Task: estimate the r²SCAN+rVV10 result for In-doped tetragonal (P42/nmc) ZrO2 with In on 6.25% of cation sites and compensating vacancies on 1.56% of O sites (stress-free, Zr30In2O63 SQS supercell, one configuration).
Answer: average Born effective charge of In 3.64 e, average Born effective charge of Zr 5.42 e and average Born effective charge of O -2.70 e

Task: estimate the r²SCAN+rVV10 result for polar orthorhombic (Pca21) Hf0.5Zr0.5O2 with In on 18.8% of the cation sites and compensating vacancies on 4.69% of the O sites (stress-free, Hf13Zr13In6O61 SQS supercell, one configuration) (remark: the polar phase is strongly distorted; a more distorted form of the stress-free polar phase is lower).
Answer: average Born effective charge of In 3.60 e, average Born effective charge of Hf 5.18 e, average Born effective charge of Zr 5.25 e and average Born effective charge of O -2.58 e